When the (11-20) surface of PdNiIn3 (P3m1) (8.9 Å film) is calculated with PBE, the work function φ is 4.12 eV.
When the (100) surface of YPtGa3 (I-4m2) (6.1 Å film) is calculated with r²SCAN, the work function φ is 3.97 eV.
When a (10-10) thin film of ScCuSi (scandium copper silicide) (slab thickness of about 11 Å, indexed in the ordered cell, Sc atoms nearest the surface replaced with Mg) is calculated with PBEsol, the work function φ is 3.99 eV.
In the lab, NbN (phase not stated) shows a work function of 3.92 eV. When the (11-20) surface of WC-type niobium(III) nitride (No. 187) (7.3 Å thick) is calculated with PBE, the work function φ is 4.03 eV.
We ran PBE+D3(BJ) on a nanosheet of TiSn$_2$Se$_6$ (titanium tin selenide) (No. 12) (2L) and found that its work function φ is 5.63 eV.
We ran PBEsol on the (100) surface of Zr$_2$N (zirconium nitride) (No. 136) (13.4 Å thick) and found that its work function φ is 3.35 eV.
As measured, ZrC (Fm-3m) has a work function of 3.8 eV. We ran PBEsol on the (110) surface of rock salt zirconium(IV) carbide (No. 225) (9.9 Å thick) and found that its work function φ is 3.32 eV.
When the (11-20) surface of intermetallic WCo (No. 187) (4.0 Å thick) is calculated with PBE, the work function φ is 4.21 eV.
We ran PBE on the (10-10) surface of intermetallic Na$_2$LiSn (No. 194) (4.3 Å thick) and found that its work function φ is 2.77 eV.
When the (001) surface of Ti2N (I41/amd) (6.5 Å film) is calculated with RPBE, the work function φ is 3.36 eV.
We ran rSCAN on Br substituting for Se in a sheet of WSSe (1 in 12) (remark: doubtful) and found that its work function φ is 4.27 eV.
When a nanosheet of PbSiN$_2$ (No. 156) (3L) is calculated with LDA (remark: doubtful), the work function φ is 6.21 eV.
We ran LDA on a (111) thin film of wolfram (~7 Å thick, outermost W replaced by Fe) and found that its work function φ is 4.67 eV.
Experiment gives Rh (fcc, Fm-3m) a work function of 4.75 eV (polycrystal). We ran PBE on the (0001) surface of hcp Rh (P63/mmc) (4.4 Å film) and found that its work function φ is 5.17 eV.
We ran PBE on the (11-20) surface of intermetallic HfMg (No. 187) (7.6 Å thick) and found that its work function φ is 3.48 eV.
We ran PBE on the (010) surface of Hf$_2$Ti$_2$CN (No. 65) (7.6 Å thick) and found that its work function φ is 3.48 eV.
We ran PBEsol on the (11-20) surface of intermetallic Cu$_6$Zn (No. 166) (3.8 Å thick) and found that its work function φ is 4.30 eV.
We ran PBEsol on the (001) surface of intermetallic Ti$_2$Cu (No. 139) (5.3 Å thick) and found that its work function φ is 4.10 eV.
When a nanosheet of TiSSe is calculated with PBE (remark: doubtful), the work function φ is 5.57 eV.
When a P-for-Te substitution in a sheet of tungsten(IV) telluride (1-in-24 replacement) is calculated with PBEsol (remark: doubtful), the work function φ is 4.74 eV.
We ran LDA on the (010) surface of ordered In$_{0.4}$Ga$_{0.6}$P$_{0.4}$As$_{0.6}$ (No. 44) (6.1 Å thick) and found that its work function φ is 5.00 eV.
When a (110) film of MgTaN2 (about 9 Å thick ({100} on the underlying cubic axes), with Cd for the outermost Mg) is calculated with r²SCAN, the work function φ is 2.75 eV.
We ran PBE+D3(BJ) on a nanosheet of 1T-titanium(IV) selenide (1-layer) and found that its work function φ is 5.29 eV.
We ran PBEsol on a neutral Bi-on-Te antisite (next to 2 Bi and 1 Sb) in a sheet of BiSbTe3 (20-atom cell) (remark: doubtful) and found that its work function φ is 4.84 eV.
We ran r²SCAN on a (110) thin film of intermetallic LaCu$_2$In (~7 Å thick, outermost In replaced by Pd) and found that its work function φ is 3.03 eV.
When the (100) surface of Pd$_2$PtCo$_3$O$_6$ (palladium platinum cobalt oxide) (No. 12) (14.7 Å thick) is calculated with r²SCAN, the work function φ is 4.93 eV.
When a Cl-for-Se substitution in a sheet of MoSSe (Cl doping level: 25%) is calculated with PBEsol (remark: doubtful), the work function φ is 4.00 eV.
We ran LDA on a sheet of TaMoSe4 (Cm) (2 layers) and found that its work function φ is 5.82 eV.
When a sheet of VS2 (P-3m1) (5 layers) is calculated with PBE+D3(BJ), the work function φ is 5.49 eV.
When the (010) surface of W$_3$GeSi$_5$ (No. 42) (13.8 Å thick) is calculated with PBE, the work function φ is 4.36 eV.
We ran optB86b-vdW on a (001) thin film of chromium monoboride (~9 Å thick, outermost Cr replaced by Mo) and found that its work function φ is 4.47 eV.
When the (100) surface of C11b Cr$_2$Al (No. 139) (5.8 Å thick) is calculated with PBEsol (remark: doubtful), the work function φ is 4.06 eV.